{"compound": "TiHf2Se6", "space_group": "P-3m1, trigonal", "system": "+0.8% (11-20) biaxial strain", "method": "PBE+D3(BJ)", "remark": "doubtful", "electronic DOS in a window of about ±0.2 eV centered on the Fermi energy [states/eV per atom]": 0.142}
{"compound": "Mg2SnZn2O5", "space_group": "R3m", "method": "MACE-MPA-0 (machine-learned potential)", "remark": "without LO-TO splitting", "ω_max(Γ) [1/cm]": 560}
{"compound": "B20 AlPt", "method": "LAK", "remark": "doubtful", "electronic DOS in a window of about ±0.2 eV centered on the Fermi energy [states/eV per atom]": 0.158}
{"compound": "NbAl2", "space_group": "Fm-3m", "method": "DFT-PBEsol", "electronic DOS in a window of about ±0.2 eV centered on the Fermi energy [states/eV per atom]": 1.102, "mean carrier speed at the Fermi energy [10⁵ m/s]": 3.774}
{"compound": "InB3N2As2", "space_group": "Imm2, orthorhombic", "method": "PBE+D3(BJ)", "remark": "doubtful", "harmonic average of the effective mass of holes over crystal directions [mₑ]": 0.485}
{"compound": "strontium subnitride (Sr2N)", "space_group": "R-3m, rhombohedral", "method": "r2SCAN+D3(BJ)", "atomic volume [Å³ per atom]": 29}
{"compound": "ordered Cd0.5Zn0.5S", "space_group": "P3m1, trigonal", "system": "+1.2% (10-10) biaxial strain", "method": "PET-OMat-S (machine-learned potential)", "ΔE vs. the undeformed cell [meV per atom]": 2.054, "mean in-plane stress (negative in compression) [GPa]": 1.186}
{"compound": "TaMoS2Te2", "space_group": "P-6m2, hexagonal", "method": "PBE+D3(BJ)", "enthalpy of formation [eV/atom]": -0.7}
{"compound": "Ni2CoPt", "space_group": "R3m, rhombohedral", "method": "EAM (force field)", "c44 [GPa]": 57.23, "Poisson's ratio (Hill)": 0.348, "longitudinal sound speed in the polycrystalline material [km s⁻¹]": 4.488, "aggregate shear-wave velocity VS [km s⁻¹]": 2.169, "Debye temperature (elastic) [K]": 317.8}
{"compound": "Si4CSn3", "space_group": "Pm, monoclinic", "system": "uniaxial [010] strain of +3%, laterally clamped", "method": "DFT-r2SCAN", "electronic DOS in a window of about ±0.2 eV centered on the Fermi energy [states/eV per atom]": 0.145, "ΔE vs. the undeformed cell [meV per atom]": 7.581, "axial stress under uniaxial loading (tensile positive) [GPa]": 3.411}
{"compound": "hafnium oxide (HfO2)", "space_group": "P4_2/nmc, tetragonal", "experiment": "HfO2 (phase not stated): formation enthalpy = -1136 kJ/mol", "method": "DFT-PBE", "enthalpy of formation [eV/atom]": -3.4}
{"compound": "Cd2BaP2", "space_group": "P-3m1, trigonal", "system": "-2.4% (0001) biaxial strain", "method": "DFT-PBE", "remark": "doubtful", "ε(0)": 23}
{"compound": "potassium hexachloroniobate(V) (KNbCl6)", "space_group": "F-43m, cubic", "system": "+0.8% (001) biaxial strain", "method": "SevenNet-l3i5+D3(BJ) (machine-learned potential)", "ΔE vs. the undeformed cell [meV per atom]": 0.137, "mean in-plane stress (negative in compression) [GPa]": 0.086}
{"compound": "Ti2ZrPb3O9", "space_group": "Cmm2, orthorhombic", "system": "ε_[010] = +3.6%, uniaxial", "method": "MACE-MPA-0 (machine-learned potential)", "atomic volume [Å³ per atom]": 14}
{"compound": "Ni2AsSb", "space_group": "P-6m2", "method": "PBEsol+SOC", "theoretical bandgap [eV]": 0.0}
{"compound": "Mg6ZnO7", "space_group": "C2/m", "system": "+1% biaxial strain in the (100) plane, other dimensions held", "method": "DFT-PBE", "theoretical minimum direct band gap [eV]": 3.884}